Ge3TeS2 (C2/m), (001) surface by r²SCAN+rVV10 → surface energy 0.13 J/m2
Y₁₇GaIr₆O₃₆ (No. 1), (001) face by r2SCAN meta-GGA (remark: may be polar) → surface energy 1.31 J/m2
CrNi₃Sb₄ (No. 164), (101̄0) face by r2SCAN meta-GGA → surface energy 0.87 J/m2
CrGa2 (I4/mmm), (110) surface by r2SCAN meta-GGA → surface energy 0.69 J/m2
TaOs₃ (No. 221), (221) face by r2SCAN meta-GGA → surface energy 3.07 J/m2
Cu₁₆Zn₈Ge₇SiS₃₂ (No. 111), (101) face by r2SCAN meta-GGA → surface energy 0.57 J/m2
BaSr₇Ta₁₆O₄₈ (No. 8), (010) face by r2SCAN meta-GGA → surface energy 1.13 J/m2
Tc₄Fe₃Ga₂ (No. 2), (011̄) face by r2SCAN meta-GGA → surface energy 2.42 J/m2
AgZnGaS₃ (No. 122), (110) face by r²SCAN+rVV10 → surface energy 0.60 J/m2
orthorhombic Ni₄Nb₂O₉ (No. 60), (101) face by r2SCAN meta-GGA → surface energy 1.34 J/m2
LuTi₈Nb₈Sb₇O₄₈ (No. 1), (101̄) face by r2SCAN meta-GGA → surface energy 0.91 J/m2
Ir2Hg2B (Cmcm), (010) surface by r2SCAN meta-GGA (remark: perhaps lowered by a distortion) → surface energy 0.59 J/m2